DFT results

When HoFeTeO6 in P-31c, trigonal is calculated with r2SCAN+U, the first-neighbor distance r(Te–O) is 1.92 angstrom, the first-neighbor distance r(Fe–O) is 2.02 angstrom and the first-neighbor distance r(Ho–O) is 2.28 angstrom.
When LaGdZn2Sb2O2 in P4mm is calculated with DFT (r2SCAN), the first-neighbor distance r(Gd–O) is 2.32 angstrom, the first-neighbor distance r(La–O) is 2.40 angstrom and the first-neighbor distance r(Zn–Sb) is 2.71 angstrom.
We ran DFT (r2SCAN) on Ca3Am2Sb3O14 in C2/m, monoclinic and found that its first-neighbor distance r(Sb–O) is 1.95 angstrom, its first-neighbor distance r(Am–O) is 2.23 angstrom and its first-neighbor distance r(Ca–O) is 2.25 angstrom.
When Nb4GeC2As in P-6m2, hexagonal is calculated with DFT (r2SCAN), the first-neighbor distance r(Nb–C) is 2.22 angstrom, the first-neighbor distance r(Nb–As) is 2.66 angstrom and the first-neighbor distance r(Nb–Ge) is 2.71 angstrom.
When Sr3Cu4 in Cmcm, orthorhombic is calculated with DFT (r2SCAN), the nearest-neighbour Cu–Cu distance is 2.50 angstrom and the first-neighbor distance r(Sr–Cu) is 3.02 angstrom.
When Ba2CeF8 in C2/m, monoclinic is calculated with DFT (r2SCAN), the first-neighbor distance r(Ce–F) is 2.16 angstrom and the first-neighbor distance r(Ba–F) is 2.63 angstrom.
We ran r2SCAN+rVV10 on Th3PaSe4 in I4/mmm, tetragonal and found that its first-neighbor distance r(Pa–Se) is 2.90 angstrom and its first-neighbor distance r(Th–Se) is 2.94 angstrom.
We ran DFT (r2SCAN) on SrIn in Pmma, orthorhombic and found that its first-neighbor distance r(Sr–In) is 3.44 angstrom.
We ran r2SCAN+U on Tl-2212 in I4/mmm, tetragonal and found that its first-neighbor distance r(Cu–O) is 1.96 angstrom, its first-neighbor distance r(Tl–O) is 2.07 angstrom, its first-neighbor distance r(Ca–O) is 2.50 angstrom and its first-neighbor distance r(Ba–O) is 2.73 angstrom.
We ran DFT (r2SCAN) on CaAu4Zn9 in I4/mcm, tetragonal and found that its nearest-neighbour Zn–Zn distance is 2.55 angstrom, its first-neighbor distance r(Au–Zn) is 2.58 angstrom and its first-neighbor distance r(Ca–Zn) is 3.55 angstrom.
When La3RhPd2In3 in P-62m, hexagonal is calculated with DFT (r2SCAN), the first-neighbor distance r(Rh–In) is 2.80 angstrom, the first-neighbor distance r(Pd–In) is 2.99 angstrom and the first-neighbor distance r(La–Pd) is 3.14 angstrom.
We ran DFT (r2SCAN) on Ni15ZnAl4 in P4/mmm, tetragonal and found that its first-neighbor distance r(Ni–Al) is 2.49 angstrom, its nearest-neighbour Ni–Ni distance is 2.49 angstrom and its first-neighbor distance r(Ni–Zn) is 2.49 angstrom.
When HoAgSe2 in I4_1md, tetragonal is calculated with DFT (r2SCAN), the first-neighbor distance r(Ho–Se) is 2.82 angstrom and the first-neighbor distance r(Ag–Se) is 2.83 angstrom.
We ran DFT (r2SCAN) on Fe2Ni7Zn2 in P-1 and found that its nearest-neighbour Fe–Fe distance is 2.38 angstrom, its first-neighbor distance r(Fe–Ni) is 2.44 angstrom, its nearest-neighbour Ni–Ni distance is 2.44 angstrom and its first-neighbor distance r(Ni–Zn) is 2.47 angstrom.
We ran DFT (r2SCAN) on Sr3Fe2Cu2As4 in P2/c and found that its first-neighbor distance r(Cu–As) is 2.41 angstrom, its first-neighbor distance r(Fe–As) is 2.42 angstrom and its first-neighbor distance r(Sr–As) is 3.09 angstrom.
When LiCe2In3 in P63/mmc is calculated with DFT (r2SCAN), the first-neighbor distance r(Li–In) is 2.92 angstrom and the nearest-neighbour Ce–Ce distance is 3.07 angstrom.